[rev-vdW-DF2//r²SCAN+rVV10] β-Si3N4(0001) with surface densities of 6.0 NH2/nm² and 6.0 NH/nm², etch step (*N)2SiF2 + H(g) → (*N)SiF2• + *NH (H• breaking the Si-N back bond, from the N side; once the site has reacted with 1 HF; the site also has a dative bond to *NH2), 1.50 nm² cell (remark: not checked against measurements; its electronic state is in doubt): reaction energy (from the separated reactants to the product) = -0.28 eV
[r²SCAN-D4//ωB97X-D3(BJ)] gas-phase ligand exchange between Ni(TMEDA)Cl2 and SiH2Cl2 to give NiH(TMEDA)Cl and SiHCl3, tmeda: tetramethylethylenediamine (remark: not checked against measurements; the saddle lies below the separated products): activation enthalpy at 298 K (from separated reactants, triplet path) = 24.9 kJ/mol
[HSE06 hybrid DFT] wurtzite gallium nitride, interstitial tungsten atom, net spin 2 μB at charge +2 and 1 μB at charge +1, in a metastable form at charge +1 (remark: such values missed their lab check): relaxation energy (charge +2, from the geometry of charge +1) = 0.59 eV, Huang Rhys factor (charge +2, from the geometry of charge +1) = 18, effective phonon energy (charge +2, along the +2/+1 configuration coordinate) = 26 meV, relaxation energy (charge +1, from the geometry of charge +2) = 0.53 eV, Huang Rhys factor (charge +1, from the geometry of charge +2) = 17, effective phonon energy (charge +1, along the +2/+1 configuration coordinate) = 26 meV
[HSE06 hybrid DFT] diamond cubic silicon (Fd-3m, #227), substitutional magnesium, charge 0, spin 1, about C3v symmetry (remark: such values missed their lab check; not corrected for spin contamination): zero-field splitting D (spin-spin part only) = 513 MHz, size of the zero-field splitting E (spin-spin part only) = 0.00 MHz
[r²SCAN-D4//ωB97X-D3(BJ)] the gas-phase dissociation Al(O2CH) → Al + O2CH (remark: not checked against measurements): bond dissociation energy at 0 K = 5.03 eV
[HSE06 hybrid DFT] V_O near the a-HfO2/a-InGaZnO4 interface, 6.3 Å into the amorphous InGaZnO4 from interface 1 (remark: one site in one model; shallow levels aren't counted; a nearby site is lower; a lower state of another sort isn't counted; includes a wider rearrangement of the stack; a lower structure may be missing): stable charge with the Fermi level at the VBM of amorphous InGaZnO4 = 2 e, stable charge with the Fermi level at the CBM of amorphous InGaZnO4 = 0.00 e
[ωB97M-V on a saddle from the learned potential OrbMol-v2] gas-phase reaction RhH(CO)4 + HCl → RhCl(CO)4 + H2 (remark: not checked against measurements; DFT didn't confirm this saddle): transition-state electronic energy relative to the separated reactants (singlet path) = 138.9 kJ/mol
[RPBE//rev-vdW-DF2] SiN* dissociation to N* and Si* on the Rh(211) surface (remark: not checked against measurements): reaction energy (each species adsorbed separately) = -0.57 eV
[DFT (PBEsol)] Zn at the coincidence-type interphase boundary between (111)-oriented Cu and (0001)-oriented, Ta-terminated trigonal Ta2N, one solute atom per 0.72 nm², matched at 13:9 surface cells, rotated by 13.9°, Ta2N strained by -1.2% and -1.2% (remark: the same calculation in r2SCAN missed its lab check; an idealized interface, with no sites tried inside the Ta2N; the conductor would break within itself first): Rice-Wang change in the work of separation per solute atom (negative if embrittling) (solute on the Cu fracture surface) = -0.19 eV
[PBEsol on HSE06 geometries] monoclinic ZrO2 (P21/c), interstitial F next to interstitial H, charge +1, spin 1/2, about C1 symmetry, nucleus: Zr with 7 O at 2.05 to 2.28 Å, 4.29 Å from the atom with the most spin (remark: the isotropic part lacks core polarization): axial ⁹¹Zr hyperfine coupling b (A∥ = a + 2b) = -3.65 MHz
[ωB97X-D3(BJ)] gaseous ZnMeF, name: fluoro(methyl)zinc: Hirshfeld charge on the Zn atom = 0.57 e, Hirshfeld charge on the methyl ligand = -0.18 e, Hirshfeld charge on the F atom = -0.39 e
[DD-RSH-CAM] ferroelectric lithium niobate (R3c, #161), molybdenum replacing niobium: highest stable charge = 1 e, lowest stable charge = -2 e
[r2SCAN meta-GGA] F_O defect in a-In-Ga-Zn-O with a cation ratio of In:Ga:Zn = 5:1:6, at an O site originally bonded to Zn at 1.99 Å, In at 2.05 Å, Zn at 2.12 Å, In at 2.31 Å (remark: a learned potential made the glass; not checked against measurements; one site in one model; in a larger cell the conduction band may take its electrons; includes a lasting rearrangement of the glass): transition level below conduction band (+1/-1) = -1.38 eV
[DFT (PBEsol)] disilicon dinitride oxide (Si2N2O) (Cmc2_1, #36), interstitial arsenic atom, in the lowest form on its migration path (remark: a rival form or path lies close; not checked against measurements): lowest principal value of the elastic dipole (positive if it expands the crystal) (charge -1, Fermi level at the valence band top) = 1.7 eV, middle principal value of the elastic dipole (positive if it expands the crystal) (charge -1, Fermi level at the valence band top) = 4.9 eV, highest principal value of the elastic dipole (positive if it expands the crystal) (charge -1, Fermi level at the valence band top) = 24.1 eV
[DFT (PBEsol)] perovskite CaTiO3:Zr (2 Zr_Ti per 8 f.u.), one quasi-random cell, stress-free, space group P1, pseudocubic axes a ≤ b ≤ c (remark: not checked against measurements; functionals give different space groups; the cell is polar, so this may be a frozen ferroelectric's response; includes local shifts around the defects): ionic polarization from formal charges = 1.8 μC/cm²
[RPBE-D3//r²SCAN+rVV10] OH on the rutile TiO2 (110) surface, bare, coverage 0.87 per nm², intact (remark: not checked against measurements; a self-trapped state could be lower; the gap nearly closes, so it's sensitive to the cell and method; depends on the slab's thickness; a bond of the surface opens): adsorption energy (negative if bound) = -1.46 eV
[r²SCAN+rVV10] a free-standing (111) film of 8 cation layers cut from polar orthorhombic (Pca21) HfO2, polar axis c, with 1 × (F⁻ added on the positive face and O replaced by F on the negative face) per 45 Å² cell (remark: not checked against measurements): mean cation Bader charge in cation layer 1 (counted from the polarization's positive face) = 2.65 e, mean cation Bader charge in cation layer 2 (counted from the polarization's positive face) = 2.66 e, mean cation Bader charge in cation layer 3 (counted from the polarization's positive face) = 2.66 e, mean cation Bader charge in cation layer 4 (counted from the polarization's positive face) = 2.66 e, mean cation Bader charge in cation layer 5 (counted from the polarization's positive face) = 2.66 e, mean cation Bader charge in cation layer 6 (counted from the polarization's positive face) = 2.66 e
[rev-vdW-DF2] CH3NC(CH2)NCH3 adsorbed on Si-terminated CoSi2(111) precovered with 5.4 Cl per nm², 1.12 nm² cell (remark: the surface itself rearranges; the layer has a lower arrangement that the search missed): shortest bond from adsorbate C to surface Si = 1.89 Å, shortest bond from adsorbate C to surface Co = 2.13 Å, shortest bond from adsorbate N to surface Si = 1.72 Å, C-C bond length within the adsorbate = 1.55 Å, C-N bond length within the adsorbate = 1.46 Å
[PBE0-D3(BJ)//ωB97X-D3(BJ)] gas-phase dissociative ionization e⁻ + AlH(NMe2) → Al(NMe2) + H⁺ + 2 e⁻ (remark: not checked against measurements): thermochemical threshold energy at 0 K = 15.44 eV
[r²SCAN-D4//ωB97X-D3(BJ)] gas-phase electron-impact dissociative ionization CrO2F2 + e⁻ → F⁺ + CrO2F + 2e⁻ (remark: not checked against measurements; the double hybrid and the other functionals disagree): thermochemical threshold energy at 0 K = 22.30 eV
[r²SCAN+rVV10] am-SiO2 with a surface OH concentration of 4.1 per nm², Cl atom (in a molecule with no bond to the surface; bonded to 3 F) of intact adsorbed ClF3, coverage 0.69 per nm² (remark: one small patch, and a learned potential made the glass; the surface is metastable, as it has a lower form): shortest bond length Cl-F = 1.62 Å, longest bond length Cl-F = 1.80 Å, height above the adsorbate-free surface's top heavy atom = -0.6 Å
[r2SCAN meta-GGA] low-density amorphous structure of InGaZnO4 at 5.53 grams per cubic centimetre, O atom (bonded to 3 In and 1 Zn; 3.79 Å from the defect) at an O vacancy holding two H (charge +2; as one H on metal and a hydroxyl; the missing O was bonded to 1 In, 1 Ga and 1 Zn; nearest metals Zn at 1.9 Å, In at 2.1 Å, Ga at 2.7 Å, Zn at 3.4 Å and Zn at 3.4 Å) (remark: such values missed their lab check; a learned potential made the glass): quadrupole coupling C_Q of ¹⁷O = 2.28 MHz, field-gradient asymmetry η = 0.59
[r²SCAN-D4/SMD//B3LYP-D4] the aqueous cleavage of the Ge-O bond of Ge(OH)3-OGe(OH)3 (a cluster model of GeO2) by HF2⁻, 3 further explicit waters, etchant at 1 mol/L, associative path (remark: this method missed its lab check): Gibbs energy barrier at 25 °C (largest rise from the reactants or any minimum reached first) = 18.3 kJ/mol, log10 of the Eyring rate per bond in s⁻¹ (25 °C, 1 mol/L of etchant) = 9.6
[RPBE] tungsten disilicide (WSi2) (I4/mmm, #139), germanium replacing silicon (remark: not checked against measurements): formation energy relative to that of Ge's most stable site (extreme W-rich limit, where a native defect costs no energy) = 0.00 eV, formation energy relative to that of Ge's most stable site (extreme Si-rich limit, where a native defect costs no energy) = 0.00 eV, formation energy relative to that of Ge's most stable site (chemical potentials midway between their two extremes) = 0.00 eV